Computed values

Task: estimate the RPBE//r2SCAN+rVV10 result for the reaction N-H* + GeF4 → N-GeF3* + HF (first ligand exchange) on β-Si3N4(0001) surface with 6.0 NH2/nm² and 6.0 NH/nm² (A_cell = 1.50 nm²) (remark: r2SCAN+rVV10 missed its lab check on barriers).
Answer: Ea (from the adsorbed state) 0.85 eV, E(TS) − E(separated reactants) 0.39 eV, Ea,rev (from adsorbed products) 0.22 eV and overall Ea (max. rise from any state to a later state, incl. desorption) 0.85 eV

Task: estimate the HSE06-D3(BJ)//r2SCAN+rVV10 result for the reaction O-La(iPrCp)2* + H2O + H2O → O-La(iPrCp)(OH)* + iPrCpH + H2O (co-reactant's ligand exchange; following O-H* + La(iPrCp)3 → O-La(iPrCp)2* + iPrCpH; the grafted La is bonded to two O and two OH of the surface) on α-cristobalite SiO2(101) with 4.9 single silanols per nm² (1.63 nm² cell) (remark: r2SCAN+rVV10 missed its lab check on barriers; a higher saddle may lie on the way).
Answer: Ea (from the adsorbed state) 1.55 eV, E(TS) − E(separated reactants) -0.06 eV, Ea,rev (from adsorbed products) 0.92 eV and overall Ea (max. rise from any state to a later state, incl. desorption) 2.10 eV

Task: estimate the HSE06-D3(BJ)//r2SCAN+rVV10 with a ωB97M-V cluster correction result for the etch step (*Ge)3GeH + N2O(g) → (*Ge)2GeH-O-*Ge + N2(g) (N2O inserting O into the Ge-Ge back bond) on Ge(111), with one H on each top Ge atom (1.25 nm² cell) (remark: r2SCAN+rVV10 missed its lab check on barriers; a lower path may exist).
Answer: energy barrier from the adsorbed reactants to the transition state 2.51 eV, ΔE‡ measured from the separated reactants 2.35 eV, reverse barrier height measured from the adsorbed product state 5.18 eV and overall Ea (max. rise from any state to a later one, incl. desorption) 2.51 eV

Q: What does RPBE//r2SCAN+rVV10 give for the reaction SiH2CH3* → SiH2* + CH3* (decomposition of an adsorbed fragment; the group's CH3 moves to a surface Si atom that is two bonds from its site, and its Si atom bonds to a surface Ge atom that is two bonds from its site) at the two atoms of one dimer (Si-SiH2CH3 and Si-H) on otherwise clean Si0.5Ge0.5(001)-2×1 with its in-plane lattice constant fixed to that of Si (strain −2.0%) (in-plane supercell area 2.36 nm²) (remark: r2SCAN+rVV10 missed its lab check on barriers; a lower path may exist; a state with two lone dangling bonds may have a lower, spin-polarized form; may be too high, as neighbouring dimers tilt alike at a saddle; one random arrangement of the alloy; the reference surface relaxed to a lower form)?
A: The barrier height is 1.34 eV and the reverse activation energy is 1.08 eV.